First-principles data

adjacent substitutional hafnium (on the tungsten site) and oxygen (on the selenium site) in free-standing monolayer 2H-WSe2 / HSE06 hybrid DFT (remark: such sites, shapes and spins missed their lab check) / minimum Hf–O distance for defect charge +1 2.08 Å / Bader net charge on hafnium in charge state +1 2.02 e / minimum O–W distance for defect charge +1 2.05 Å / Bader net charge on oxygen in charge state +1 -1.22 e / minimum Hf–O distance for defect charge 0 2.07 Å / Bader net charge on hafnium in charge state 0 2.00 e